First-principles data

trigonal GaBP2 (P3m1) | PBEsol (remark: without LO-TO splitting) | highest phonon wavenumber at q = 0 (without LO–TO splitting): 707 cm-1
cubic Fe7W (Im-3m) | MACE-MPA-0 (machine-learned potential) | bulk modulus: 207 GPa
rhombohedral Nb3Ta3PtAl (R3), (0001) plane strained biaxially by +1.5% | r²SCAN | density of electronic states g(E) within roughly 0.2 eV on either side of the Fermi level: 1.209 states/eV per atom | E(ε) − E(0): 6.913 meV per atom | ⟨σ_∥⟩ (tension positive): 4.339 GPa
trigonal Si3C (P3m1), at a pressure of 4.5 GPa | GFN1-xTB (tight binding) | average volume per atom: 15.7 Å^3/atom